Simulation summary

At the PW6B95-D3(BJ)//ωB97X-D3(BJ) level, the gas-phase reaction Ru(EtCp)(dmpd) + C6H5OH → Ru(OC6H5)(EtCp) + Hdmpd (second reactant: a molecular model of a phenolic hydroxyl; surface modeled: an oxidised carbon mask, or a resist; Hdmpd: 2,4-dimethyl-1,3-pentadiene, dmpd: 2,4-dimethylpentadienyl) (remark: not checked against measurements; the new group bends back onto the metal, which a surface may not allow) shows a reaction enthalpy ΔH_r (298 K) of 135.5 kJ/mol.
According to PBE0-D3(BJ)//ωB97X-D3(BJ), the gas-phase ion-pair formation e⁻ + MoOCl(OtBu) → MoCl(OtBu)⁺ + O⁻ + e⁻ (remark: not checked against measurements) has a 0 K thermochemical threshold energy of 12.26 eV.
At the LC-ωPBE-D3(BJ)/SMD//B3LYP-D4 level, the aqueous cleavage of the Si-O bond of Si(CH3)2-O in the ring Si(CH3)2O(SiH2O)2 (a cluster model of a low-k organosilicate) by HF (3 additional explicit water molecules, 1 M etchant, associative mechanism) (remark: this method missed its lab check; the change with temperature is unreliable) shows a log10(k_Eyring/s⁻¹) per bond at 80 °C with 1 mol/L etchant of -2.3.
According to HSE06 ΔSCF on r²SCAN+rVV10 geometries, a surface Al atom (bonded to 5 O; 1.4 Å below the adsorbate-free surface's top heavy atom) beside intact adsorbed SnF4 on hydroxylated (0001) surface of α-Al₂O₃ with a bridging OH density of 15.3 nm⁻² (coverage = 0.73/nm2) (remark: its lab check passed, but had no case like this; at best metastable, as a reacted form is lower; a bond of the surface opens) has an Al 2p3/2 BE shift from the substrate signal of 0.47 eV.
According to r²SCAN-D4//ωB97X-D3(BJ), the Mn(CO) + Br⁻ channel of DEA to gaseous MnBr(CO) (remark: not checked against measurements; a ligand is only loosely held, with no true bond) has a 0 K thermochemical threshold energy of 1.15 eV.
At the r²SCAN+rVV10 level, the SrVO₃(001)/Pca2_1-HfO₂(001)/SrVO₃(001) heterostructure in short circuit with VO₂ electrode termination at both interfaces (8 cation planes thick, cubic perovskite SrVO3 strained to fit the film, abrupt single-domain model, polarization counted from cubic fluorite, at the interface that the polarization points away from) (remark: not checked against measurements; the electrode is strained by up to 7.2%; an electrode reconstructed) shows a height of the first electrode layer above the film's outermost cations of 3.11 Å, a vertical buckling in the electrode's terminating layer at the interface of 1.75 Å, an areal charge density σ of the nearer electrode half from Bader analysis of 1.77 e/nm², an average Bader charge of the film's outermost O atoms of -1.21 e and a height of the film's outermost O atom relative to its last cation plane of 1.28 Å.
According to harmonic transition-state theory on r²SCAN+rVV10//rev-vdW-DF2, the MoBr₄ + SiI₃ → MoBr₃ + SiBrI₃ reaction with all species adsorbed on Si-terminated Mo₃Si(110) (remark: the same calculation in rev-vdW-DF2 missed its lab check on barriers) has a log10 of the forward rate constant in site⁻¹ s⁻¹ at 200 °C and unit coverages of 1.9, a log10 of the forward rate constant in site⁻¹ s⁻¹ at 300 °C and unit coverages of 3.8, a log10 of the forward rate constant in site⁻¹ s⁻¹ at 400 °C and unit coverages of 5.1 and a log10 k_b (s⁻¹ per site, unit coverages) at 300 °C of 1.6.
At the LDA on rescaled PBEsol geometries level, the open step along [11-2] on the (111) surface of Ir [Fm-3m] (unreconstructed, one layer high) (remark: not checked against measurements; not resolved from the numerical error) shows a step-step repulsion strength A (energy per length A/w² at step spacing w) of 541 meV Å.
According to r²SCAN (VASP), As on In's site at the intrinsic stacking fault on (111) in InSb [F-43m] (charge 0, relative to its site in the bulk) (remark: not checked against measurements; the reference site may not be converged) has a site energy at 0.5 Å from the fault center toward the cation face (hexagonal stacking) of -0.037 eV, a relative defect energy ΔE at a hexagonal (h) site 3.3 Å from the fault mid-plane towards the anion-polar face of -0.004 eV, a relative energy of the site with local cubic stacking 4.3 Å from the fault midplane on the cation-face side of -0.010 eV and a site energy at 7.1 Å from the fault center toward the anion face (cubic stacking) of 0.060 eV.
At the r²SCAN on r²SCAN+rVV10 geometries level, a Si atom (in C3H9Si; bonded to 3 C, and to O of the surface) of the adsorbed product of the step SiMe3(NMe2) → SiMe3* + NMe2* on bare (101) surface of anatase TiO₂ (coverage = 0.86/nm2) (remark: the product may have lower forms) shows a ground-state q_Bader(Si) of 2.88 e, a Bader atomic charge q(Si) in the core-hole final state, hole charge counted of 2.16 e and a Bader electrons gained by the adsorbate upon core-hole creation (overestimates the charge transfer) of 0.26.
At the PBEsol level, Pca2₁ ZrO₂ with 6.25% Y on cation sites, compensated by vacancies on 1.56% of O sites (Zr₃₀Y₂O₆₃ SQS (one configuration), (001) film, in-plane strain +3% biaxial, single domain, long axis labelled 1, polarization axis labelled 3 with its sense taken from the fluorite parent) (remark: not checked against measurements) shows an elastic constant C11 of 154 GPa, an elastic constant C22 of 310 GPa, an elastic constant C33 of 306 GPa, an elastic constant C23 of 94 GPa, an elastic constant C13 of 49 GPa and an elastic constant C12 of 29 GPa.
According to RPBE, three-coordinated Si defect (2 × Si, 1 × O neighbors) near the interface of Si(001) with a SiO₂/HfO₂ stack, SiO₂ next to the Si (0.6 Å into the Si from interface 1, the upper (001) face of Si against SiO2, total charge 0, reaction: Si-H + HCl → Si-Cl + H2) (remark: one path at one site in one model; not checked against measurements) has an E_a (forward) of 2.79 eV.
According to r²SCAN-D4//ωB97X-D3(BJ), dissociative ionization of gaseous GeHBr₂ into GeBr₂ + H⁺ + 2 e⁻ by electron impact (remark: not checked against measurements) has a 0 K thermochemical threshold energy of 15.06 eV.
According to PBE0-D3(BJ)/SMD//B3LYP-D4 with no outer waters, the aqueous conversion of [Co(C2H6O7P2)(H2O)4]⁺ (octahedral, singlet, ligand bound by 2 phosphoryl O, protonated at alcohol O and phosphoryl O ×2) to [Co(C2H6O7P2)(H2O)5]⁺ (octahedral, singlet, ligand bound by 1 phosphoryl O, protonated at alcohol O and phosphoryl O ×2) (balanced by liquid water; ligand, in any protonation state: 1-hydroxyethane-1,1-diphosphonate) (remark: not checked against measurements) has a ΔG⦵ at 25 °C of 28.3 kJ/mol.
At the r²SCAN level, a (314̄2) twin boundary in hcp hafnium (remark: may depend on the cell's size; the boundary is a wide layer) shows a largest interstitial site radius, taken to the nearest atomic centre rather than the atom's surface of 2.32 Å.
At the rev-vdW-DF2 level, the reaction MoO2(acac)* → MoO(acac)* + O* on Mo(110) (acac: acetylacetonate) (remark: the barrier may be too low, as DFT didn't follow the whole path) shows a d(Mo–O) at the transition state for the bond being cleaved of 2.63 Å, an abs(ν_imag) at the TS, rigid slab of 42 cm^-1, a net Bader charge of the adsorbate at the transition state of -2.20 e and a ZPE correction to the forward barrier of 0.03 eV.
At the transition-state theory on r²SCAN+rVV10 with PBEsol's prefactor level, an isolated iridium adatom on the (0001) surface of titanium subjected to 1.5% tensile biaxial strain (remark: not checked against measurements) shows a rate constant k_hop(25 °C) per path, easiest direction of 6.6e+08 s⁻¹, a rate constant k_hop(100 °C) per path, easiest direction of 3.4e+09 s⁻¹, a rate constant k_hop(250 °C) per path, easiest direction of 2.2e+10 s⁻¹ and a rate constant k_hop(400 °C) per path, easiest direction of 6.2e+10 s⁻¹.
At the HSE06 ΔSCF on r²SCAN geometries level, an O atom (neighbours Ga at 1.85 Å (which has 4 O), Zn at 2.04 Å (5 O), In at 2.10 Å (6 O); 3.09 Å from the defect) at an O vacancy holding one H (charge -1; as H on metal; the missing O was bonded to 2 In, 1 Ga and 1 Zn; nearest metals Zn at 1.6 Å, In at 2.0 Å, In at 2.7 Å, Ga at 3.3 Å and Zn at 3.4 Å) in InGaZnO₄ (amorphous, low density, 5.53 g/cm³) (remark: not checked against measurements; a learned potential made the glass; metals trap two of the electrons, and in HSE06 such forms are almost never as stable as charge +1; includes a lasting rearrangement of the glass; without the cell's charged background, about 0.2 eV higher per unit of positive charge) shows an O 1s core-level shift (CLS) from the mean O binding energy in the pristine film of -1.07 eV.
At the r²SCAN level, an O atom (bonded to 1 In, 1 Ga and 2 Zn; 2.93 Å from the defect) at an O vacancy (charge +2; the missing O was bonded to 2 In and 1 Ga; nearest metals In at 2.3 Å, In at 2.3 Å, Ga at 2.4 Å, Zn at 2.6 Å and Zn at 3.4 Å) in amorphous In-Ga-Zn-O (In:Ga:Zn = 4:2:3) (remark: such values missed their lab check; a learned potential made the glass; the sign means little, as η is near 1) shows a NQCC C_Q for ¹⁷O of 3.71 MHz and a η_Q of 1.
According to transition-state theory on optB88-vdW//r²SCAN+rVV10 (no better than guessing on published processes), the initial uptake of MoCl5 after the inhibitor pyridine (100 Pa; a full layer wherever it stays) on clean Mo(110) compared with amorphous SiO₂ with an OH density of 4.1 nm⁻² (precursor partial pressure 10 Pa) (remark: r2SCAN+rVV10 missed its lab check on sticking probabilities; first steps on ideal surfaces, not a film's selectivity; one patch of a glass that a learned potential made; the limits are for a further step that takes 1 s or no time; the slab has a lower form; this approach missed its lab check on selectivity; uptake on Mo(110) may be too high; uptake on SiO2 may be too low) has a lower limit of log10 of the uptake-rate ratio Mo(110)/SiO₂ at 400 °C of -6.3, a lower limit of log10 of the uptake-rate ratio Mo(110)/SiO₂ at 550 °C of -7.8, an upper limit of log10(R_Mo(110)/R_SiO₂) for uptake at 400 °C of 0.4 and an upper limit of log10(R_Mo(110)/R_SiO₂) for uptake at 550 °C of 1.0.
At the transition-state theory on r²SCAN-D4//PBE0-D3(BJ) level, the gas-phase reaction In(NEt2)3 + NH3 → In(NH2)(NEt2)2 + HNEt2 (remark: not checked against measurements; the saddle lies below the separated products; the reactants first form a complex; the barrier from the reactants' complex may be much higher) shows a log10 of the reaction frequency per molecule (s⁻¹) in 100 Pa of co-reactant at 200 °C of 5.0, a log10 of the reaction frequency per molecule (s⁻¹) in 100 Pa of co-reactant at 300 °C of 4.4 and a log10 of the reaction frequency per molecule (s⁻¹) in 100 Pa of co-reactant at 400 °C of 4.0.
According to PBEsol on HSE06 geometries, interstitial O next to interstitial O in α-quartz SiO2 [P3221] (charge -1, spin 1/2, about C1 symmetry, nucleus: Si with 4 O at 1.59 to 1.63 Å, 3.21 Å from the atom with the most spin) has a Voronoi spin population of the atom of 0.000 electrons.
According to r²SCAN+rVV10 on rescaled rev-vdW-DF2 geometries, the Ga_Ru defect 2.2 Å beneath the CsCl-type RuSi(110) surface with mixed Ru/Si termination (remark: the same calculation in rev-vdW-DF2 missed its lab check on pure metals) has an E_subst for Ga replacing Ru, with μ(Ga) = E(GaH₃, gas) − (3/2)E(H₂, gas) and μ(Ru) = E(solid Ru) per atom of 1.11 eV and a segregation energy ΔE_seg referenced to a like site 4.2 Å beneath the surface (negative values favour this site) of -0.91 eV.
According to HSE06 (relaxed in HSE06), interstitial O in amorphous In-Ga oxide (In:Ga = 3:1) (at a site where it rests at charge 0 as a peroxide ion, with O bonded to Ga at 2.03 Å, Ga at 2.03 Å, In at 2.22 Å, and O bonded to In at 2.25 Å, In at 2.29 Å, Fermi level at the conduction band minimum, against ½O2) (remark: a learned potential made the glass; not checked against measurements, and a related check on crystals missed; one site in one model) has an E^f (q = 0) of 0.94 eV, an E^f (q = -1) of 0.69 eV and an E^f (q = -2) of -0.71 eV.